Calculated properties

PBEsol on HSE06 geometries predicts that a platinum-for-gallium substitution in wurtzite gallium(III) nitride (space group P63mc, No. 186) (charge -1, spin 1, about C3v symmetry, nucleus: N with 3 Ga at 1.90 Å and 1 Pt at 2.09 Å, 2.09 Å from the atom with the most spin) has an isotropic hyperfine parameter A_iso of ¹⁴N of 0.18 MHz, an axial part b of the ¹⁴N hyperfine interaction (A∥ = a_iso + 2b) of -1.37 MHz, a ¹⁴N quadrupole coupling constant e²qQ/h of -0.45 MHz and a site spin magnetisation (Voronoi-cell integration) of 0.088 electrons.

HSE06 predicts that the hafnium–vacancy complex (Hf_{Al}–V_{Al}) in wurtzite aluminium nitride (charge 0, spin 1, about Cs symmetry, nucleus: N with 4 Al at 1.89 to 1.90 Å, 2.89 Å from the atom with the most spin, mean of 2 alike) has an isotropic hyperfine parameter A_iso of ¹⁴N of 1.84 MHz, an axial part b of the ¹⁴N hyperfine interaction (A∥ = a_iso + 2b) of 0.97 MHz, a ¹⁴N quadrupole coupling constant e²qQ/h of -0.06 MHz, a site spin magnetisation (Voronoi-cell integration) of 0.032 electrons, an integrated s spin density inside the atomic PAW sphere of 0.002 electrons and a PAW-sphere p spin population of the atom of 0.024 electrons.

DD-PBE0 on HSE06 geometries gives the carbon–carbon complex (C_{B}–C_{N}) in hexagonal boron nitride (at the measured lattice, charge +1, spin 1/2, about C2v symmetry, nucleus: N with 3 B at 1.43 to 1.46 Å, 4.28 Å from the atom with the most spin) an isotropic hyperfine parameter A_iso of ¹⁴N of 1.17 MHz, an axial part b of the ¹⁴N hyperfine interaction (A∥ = a_iso + 2b) of 1.35 MHz, a ¹⁴N quadrupole coupling constant e²qQ/h of 0.19 MHz and a site spin magnetisation (Voronoi-cell integration) of 0.025 electrons.

DD-PBE0 on HSE06 geometries gives the aluminum–fluorine complex (Al_{Si}–F_{O}) in sinoite (disilicon dinitride oxide) (charge -1, spin 1/2, about C1 symmetry, nucleus: N with 2 Si at 1.69 to 1.70 Å and 1 Al at 1.87 Å, 3.72 Å from the atom with the most spin) (remark: this charge is never the stable one) an isotropic hyperfine parameter A_iso of ¹⁴N of 17.5 MHz, an axial part b of the ¹⁴N hyperfine interaction (A∥ = a_iso + 2b) of 1.53 MHz, a ¹⁴N quadrupole coupling constant e²qQ/h of -1.88 MHz and a site spin magnetisation (Voronoi-cell integration) of 0.039 electrons.